DFT results

compound  symmetry  theory  result  experiment
trigonal PdSb5  P-3m1, No. 164  DFT (LDA)  density 7.94 g/cm³; states at Fermi level 0.51 per eV per atom  -
cubic InLa3B  Pm-3m, No. 221  r²SCAN+rVV10  density 5.98 g/cm³; energy above competing phases 215 meV/atom; cohesive energy 4.59 eV/atom; states at Fermi level 1.03 per eV per atom  -
trigonal Li3KP  P-3m1, No. 164  DFT-r2SCAN  density 1.21 g/cm³; energy above competing phases 107 meV/atom; cohesive energy 2.33 eV/atom; states at Fermi level 0.18 per eV per atom  -
Mg3TeO6  R3  DFT-r2SCAN  density 4.65 g/cm³; cohesive energy 4.77 eV/atom  Mg3TeO6 (rhombohedral Mg3TeO6 type, R-3): density = 4.47 g/cm³ (X-ray density)
rhombohedral CdHf3B4  R-3m, No. 166  DFT-r2SCAN  density 11.20 g/cm³; cohesive energy 6.43 eV/atom; states at Fermi level 0.316 per eV per atom  -
tetragonal PdCa2H4  I4/mmm, No. 139  DFT-r2SCAN  density 3.67 g/cm³; cohesive energy 3.13 eV/atom; states at Fermi level 0.134 per eV per atom  -
Ca2BN2(N3)  C2/m  DFT-r2SCAN  density 2.18 g/cm³; energy above competing phases 43 meV/atom; cohesive energy 5.13 eV/atom  -
trigonal Mg3Si2O9H4  P31m, No. 157  r²SCAN+rVV10  density 2.62 g/cm³; energy above competing phases -6 meV/atom; cohesive energy 5.24 eV/atom  density = 2.57 g/cm³ (lizardite)